{"compound": "orthorhombic PdRb2Cl3I", "space_group": "Amm2, #38", "system": "(1 1 0) facet, film 4.1 angstroms in thickness", "method": "hybrid DFT (HSE06)", "calculated lowest direct bandgap [eV]": 3.216}
{"compound": "SnAsTe3", "system": "Al atom occupying an As lattice site (Al_As) in a sheet, 1/7 substitution", "method": "r²SCAN+SOC", "DOS within ~0.4 eV of EF [states/eV per atom]": 0.409}
{"compound": "Ba3Cu2O6", "space_group": "I4/mmm", "system": "(101) surface, 11.5 Å film", "method": "optPBE-vdW", "vacuum work function [eV]": 4.75}
{"compound": "monoclinic BaN3Cl", "space_group": "P21/m, #11", "system": "neutral N vacancy (V_N) (2-fold site), supercell size: 30 atoms", "method": "r²SCAN+rVV10", "remark": "doubtful: the result may have an error that comes from the set-up or the analysis", "maximum site-projected spin moment [μ_B]": 0.177}
{"compound": "orthorhombic Cu2La2O5", "space_group": "Pbam, #55", "system": "(0 1 0) facet, film 15.6 angstroms in thickness", "method": "hybrid DFT (HSE06)", "remark": "doubtful: it includes the strain energy of another functional's geometry", "surface formation energy [J/m²]": 0.52}
{"compound": "cubic CuCr4Te8", "space_group": "F-43m, #216", "method": "SevenNet-l3i5 (machine-learned potential)", "ΔEf [eV/atom]": -0.24}
{"compound": "hexagonal CrHf2B6", "space_group": "P6/mmm, #191", "system": "(10-10) facet, film 13.8 angstroms in thickness", "method": "DFT (PBEsol)", "net magnetic moment μ [μB per atom]": 0.11}
{"compound": "Fr3OI", "space_group": "P63/mmc", "method": "DFT (r2SCAN)", "remark": "doubtful", "reciprocal of the direction-averaged inverse hole effective mass [m₀]": 2.408}
{"compound": "PtPd5As", "space_group": "P4/mmm", "system": "Ga substituting for As, 1 in 4", "method": "DFT (PBEsol)", "substitution energy [eV]": -0.18}
{"compound": "ScAuSnS4", "space_group": "Imma", "method": "DFT (PBEsol)", "average volume per atom [Å^3/atom]": 21.4}
{"compound": "SrMgNiGa", "space_group": "R3m", "system": "(11-20) surface, 8.5 Å film", "method": "SevenNet-l3i5 (machine-learned potential)", "surface formation energy [J/m²]": 0.59}
{"compound": "orthorhombic CdAuRbS2", "space_group": "Pcca, #54", "system": "(0 0 1) facet, film 13.9 angstroms in thickness", "method": "hybrid DFT (HSE06)", "surface formation energy [J/m²]": 0.52}